{"formula": "dissociation of adsorbed SiH2I2 into adsorbed SiHI2 and H on Ni/Si-terminated NiSi(111) with 5.2 preadsorbed I atoms per nm²", "case": "simulation cell of 1.16 nm² in the surface plane", "xc": "harmonic transition-state theory on rev-vdW-DF2", "remark": "this method missed its lab check on clean surfaces' barriers; it may split as it lands; the layer rearranges into a higher form than its reference, and a lower one may exist", "decadic logarithm of the forward rate coefficient in s⁻¹ at 200 °C": 5.2, "decadic logarithm of the forward rate coefficient in s⁻¹ at 300 °C": 6.4, "decadic logarithm of the forward rate coefficient in s⁻¹ at 400 °C": 7.2}
{"formula": "CH2CHNH2_ads → CHCHNH2_ads + H_ads on aluminum-terminated Ni2Al3(10-11)", "xc": "harmonic transition-state theory on r2SCAN+rVV10//rev-vdW-DF2", "remark": "the same calculation in rev-vdW-DF2 missed its lab check on barriers; a much lower path may exist", "decadic logarithm of the forward rate coefficient in s⁻¹ at 200 °C": -2.9, "decadic logarithm of the forward rate coefficient in s⁻¹ at 300 °C": 0.0, "decadic logarithm of the forward rate coefficient in s⁻¹ at 400 °C": 2.1, "base-10 logarithm of the per-site reverse rate constant in s⁻¹ at 300 °C and unit coverages": -0.2, "log10 of the reactive sticking probability at 300 °C": 0.0}
{"formula": "the reaction SiH2Cl2* → SiHCl2* + H* on Si-terminated CoSi2(111) precovered with 4.0 (Cp) per nm²", "case": "1.49 nm² cell", "xc": "harmonic transition-state theory on rev-vdW-DF2", "remark": "this method missed its lab check on clean surfaces' barriers; the layer has a lower arrangement that the search missed; the layer rearranges into a higher form than its reference, and a lower one may exist", "decadic logarithm of the forward rate coefficient in s⁻¹ at 200 °C": -1.5, "decadic logarithm of the forward rate coefficient in s⁻¹ at 300 °C": 0.6, "decadic logarithm of the forward rate coefficient in s⁻¹ at 400 °C": 2.1, "log10 of the unblocked reaction probability per gas-surface encounter at 300 °C (no blocking by the layer)": -11.6}
{"formula": "the reaction Rh(EtCp)(chd)* + O* → Rh(cyclo[C(CHCH3)CHCHCHCH])(chd)* + OH* on Rh(211) precovered with 7.9 O per nm²", "case": "1.78 nm² cell, chd: 1,3-cyclohexadiene", "xc": "harmonic transition-state theory on rev-vdW-DF2", "remark": "this method missed its lab check on clean surfaces' barriers; the layer rearranges into a higher form than its reference, and a lower one may exist; an adsorbate's ring lies on the surface, and has nearly left its metal; may be too fast, as any rise to the separated fragments isn't counted", "common logarithm of the rate constant of the forward reaction in s⁻¹ per site, at 200 °C and unit coverages": 3.1, "common logarithm of the rate constant of the forward reaction in s⁻¹ per site, at 300 °C and unit coverages": 4.9, "common logarithm of the rate constant of the forward reaction in s⁻¹ per site, at 400 °C and unit coverages": 6.2}
{"formula": "surface reaction CCCH2O(ads) + O(ads) → CCCHO(ads) + OH(ads) on Ir(100)", "xc": "harmonic transition-state theory on rev-vdW-DF2", "remark": "this method missed its lab check on barriers", "common logarithm of the rate constant of the forward reaction in s⁻¹ per site, at 200 °C and unit coverages": 1.2, "common logarithm of the rate constant of the forward reaction in s⁻¹ per site, at 300 °C and unit coverages": 3.3, "common logarithm of the rate constant of the forward reaction in s⁻¹ per site, at 400 °C and unit coverages": 4.7, "base-10 logarithm of the per-site reverse rate constant in s⁻¹ at 300 °C and unit coverages": -0.1}
{"formula": "decomposition of surface-bound RuOF4 to surface-bound RuOF3 and F on Ru(0001) with 15.7 coadsorbed Zn atoms per nm²", "case": "simulation cell of 1.02 nm² in the surface plane", "xc": "harmonic transition-state theory on r2SCAN+rVV10//rev-vdW-DF2", "remark": "the same calculation in rev-vdW-DF2 missed its lab check on clean surfaces' barriers; an adsorbed state may be short-lived; the barrier may be far too high, as the path may not begin at the reactant's lowest pose; may be too fast, as any rise to the separated fragments isn't counted", "decadic logarithm of the forward rate coefficient in s⁻¹ at 200 °C": 10.0, "decadic logarithm of the forward rate coefficient in s⁻¹ at 300 °C": 10.4, "decadic logarithm of the forward rate coefficient in s⁻¹ at 400 °C": 10.7}
{"formula": "RuF5* → RuF4* + F* on Ru/Si-terminated CsCl-type RuSi(110) with 4.1 I/nm² preadsorbed", "case": "simulation cell of 0.97 nm² in the surface plane", "xc": "harmonic transition-state theory on rev-vdW-DF2", "remark": "this method missed its lab check on clean surfaces' barriers; the surface itself rearranges; an adsorbed state may be short-lived; it may split as it lands; the layer rearranges into a higher form than its reference, and a lower one may exist; no saddle, as the path falls straight to the products; may be too fast, as any rise to the separated fragments isn't counted", "decadic logarithm of the forward rate coefficient in s⁻¹ at 200 °C": 13.0, "decadic logarithm of the forward rate coefficient in s⁻¹ at 300 °C": 13.1, "decadic logarithm of the forward rate coefficient in s⁻¹ at 400 °C": 13.1}
{"formula": "reaction step Ta(CH3O)5(NH2)(ad) → Ta(CH3OH)(CH3O)4(NH)(ad) over ε-TaN(10-11) with nitrogen termination", "xc": "harmonic transition-state theory on r2SCAN+rVV10//rev-vdW-DF2", "remark": "the same calculation in rev-vdW-DF2 missed its lab check on barriers; the barrier may be far too high, as the path may not begin at the reactant's lowest pose; only an estimate, as no saddle converged", "decadic logarithm of the forward rate coefficient in s⁻¹ at 200 °C": 5.7, "decadic logarithm of the forward rate coefficient in s⁻¹ at 300 °C": 7.3, "decadic logarithm of the forward rate coefficient in s⁻¹ at 400 °C": 8.4, "log10 of the reverse rate coefficient in s⁻¹ at 300 °C": 7.4}
{"formula": "decomposition of adsorbed cyclo[C(CH3)(SiH2)CHCHCHCH] into the adsorbates cyclo[C(CH3)(SiH)CHCHCHCH] and H on ScSi(010) terminated by Sc and Si (unit cell with c < a < b)", "xc": "harmonic transition-state theory on optB88-vdW//rev-vdW-DF2", "remark": "the same calculation in rev-vdW-DF2 missed its lab check on barriers", "decadic logarithm of the forward rate coefficient in s⁻¹ at 200 °C": 7.8, "decadic logarithm of the forward rate coefficient in s⁻¹ at 300 °C": 8.8, "decadic logarithm of the forward rate coefficient in s⁻¹ at 400 °C": 9.5, "base-10 logarithm of the per-site reverse rate constant in s⁻¹ at 300 °C and unit coverages": 7.6}
{"formula": "reaction MoO2(acac)2* → MoO2(CH3C(O)CC(CH3)O)(acac)* + H* on Mo(110) precovered with 3.4 C2H5 per nm²", "case": "1.75 nm² cell, acac: acetylacetonate", "xc": "harmonic transition-state theory on RPBE//rev-vdW-DF2", "remark": "may be too fast, as any rise to the separated fragments isn't counted", "decadic logarithm of the forward rate coefficient in s⁻¹ at 200 °C": 6.8, "decadic logarithm of the forward rate coefficient in s⁻¹ at 300 °C": 7.9, "decadic logarithm of the forward rate coefficient in s⁻¹ at 400 °C": 8.8, "log10 of the unblocked reaction probability per gas-surface encounter at 300 °C (no blocking by the layer)": -6.5}
{"formula": "dissociation of Ni(cyclo[CCHCHCHCH])(CH2CHCH2)* into Ni(CH2CHCH2)* and cyclo[CCHCHCHCH]* on Al/Ni-terminated NiAl(110)", "xc": "harmonic transition-state theory on r2SCAN+rVV10//rev-vdW-DF2", "remark": "the same calculation in rev-vdW-DF2 missed its lab check on barriers; an adsorbate's ring lies on the surface, and has nearly left its metal", "decadic logarithm of the forward rate coefficient in s⁻¹ at 200 °C": 5.2, "decadic logarithm of the forward rate coefficient in s⁻¹ at 300 °C": 6.7, "decadic logarithm of the forward rate coefficient in s⁻¹ at 400 °C": 7.7}
{"formula": "reaction Zr(CH3O)(MeCp)2(CH3)* → Zr(cyclo[C(CH2)CHCHCHCH])(CH3O)(MeCp)(CH3)* + H* on Si-terminated ZrSi2(021) (axes c < a < b)", "xc": "harmonic transition-state theory on optB88-vdW//rev-vdW-DF2", "remark": "the same calculation in rev-vdW-DF2 missed its lab check on barriers", "decadic logarithm of the forward rate coefficient in s⁻¹ at 200 °C": -1.2, "decadic logarithm of the forward rate coefficient in s⁻¹ at 300 °C": 1.2, "decadic logarithm of the forward rate coefficient in s⁻¹ at 400 °C": 2.9, "base-10 logarithm of the per-site reverse rate constant in s⁻¹ at 300 °C and unit coverages": -0.9, "log10 of the reactive sticking probability at 300 °C": -5.7}